First-principles data

Calculations on Ta2CSi in #166 with PET-MAD-S 1.6 (machine-learned potential) yield a bulk elastic modulus of 207 GPa.
With GGA-PBEsol, we obtain for WZr2Hf2C5 in #166 (+0.5% biaxial strain parallel to (0001)) a cell volume per atom of 12 A^3/atom.
With GGA-PBEsol, we obtain for Bi3Sr in #221 (remark: doubtful) a density of states within about 0.2 eV of the Fermi energy of 0.478 states/eV per atom and a mean carrier speed at the Fermi energy of 9.279 10⁵ m/s.
Calculations on In4Te2SeS in P3m1 (-1.5% biaxial strain in the (0001) plane) with vdW-DF-C09 yield an electron band mass of 0.06 m_e.